Simulation summary

## gaseous NbO2(OH)⁺, doublet, cation of: hydroxodioxoniobium
ωB97X-D3(BJ) results
Nb Hirshfeld charge: 1.38 e
lowest net charge from Hirshfeld population analysis on any single-atom O ligand of the central Nb: -0.24 e
maximum Hirshfeld charge q of an individual terminal O on the central Nb atom: -0.11 e
charge on the hydroxy group from Hirshfeld population analysis: -0.04 e
Hirshfeld spin density on Nb: -0.07
minimum spin population (Hirshfeld) of a terminal oxygen atom bound to the central niobium: 0.16

## gaseous Nb(NH2)5⁺, doublet, cation of: pentaamidoniobium
ωB97X-D3(BJ) results
Nb Hirshfeld charge: 0.96 e
least positive Hirshfeld partial charge on an amido (NH2) ligand: -0.08 e
most positive Hirshfeld (stockholder) charge on any NH₂ ligand: 0.24 e
Hirshfeld spin density on Nb: -0.02
minimum Hirshfeld-partitioned net spin population of an NH₂ ligand: 0.00
maximum Hirshfeld spin population on a single amido ligand: 0.91

## gaseous Nb(OH)2⁺, triplet, cation of: dihydroxoniobium
ωB97X-D3(BJ) results
Nb Hirshfeld charge: 1.20 e
charge on each hydroxyl ligand (Hirshfeld): -0.10 e
Hirshfeld spin density on Nb: 2.01
Hirshfeld spin population ρ_s of each hydroxo group: -0.01

## gaseous Nb(SH)3⁻, doublet, rearranged, anion of: tris(sulfanyl)niobium
ωB97X-D3(BJ) results
Nb Hirshfeld charge: 0.35 e
Hirshfeld spin density on Nb: 0.87

## gaseous Nb(NtBu)H2⁻, triplet, anion of: (tert-butylimido)dihydridoniobium
ωB97X-D3(BJ) results
Nb Hirshfeld charge: 0.15 e
q_Hirshfeld(NtBu): -0.57 e
Hirshfeld atomic charge of each terminal H bound to the Nb centre: -0.29 e
Hirshfeld spin density on Nb: 1.95
Hirshfeld spin population of the tert-butylimido group: 0.00
Hirshfeld spin on each terminal H bound directly to the central Nb: 0.03

## gaseous Nb(NH2), name: amidoniobium
ωB97X-D3(BJ) results
Nb Hirshfeld charge: 0.20 e
amido ligand charge (Hirshfeld): -0.20 e
Hirshfeld spin density on Nb: 3.93
Hirshfeld spin on NH2: 0.07

## gaseous NbO(NH2)2⁻, singlet, anion of: diamidooxoniobium
ωB97X-D3(BJ) results
Nb Hirshfeld charge: 0.16 e
O Hirshfeld charge: -0.54 e
Hirshfeld partial charge of each amido group: -0.31 e